1. unsaturated bond on a Si atom bonded to three C atoms, close to the interface of SiO$_{2}$ on 4H-SiC(11$\bar{2}$0), 0.8 Å into the 4H-SiC from interface 2, total charge +1, reaction: Si-H → bare Si + H in a nearby bond: hybrid DFT (HSE06) (remark: one path at one site in one model; this method missed its lab check) energy of the transition state relative to the neutral passivated site alone and a hole at the valence edge of 4H-SiC 2.24 eV, energy of the final state relative to the neutral passivated site alone and a hole at the valence edge of 4H-SiC 1.89 eV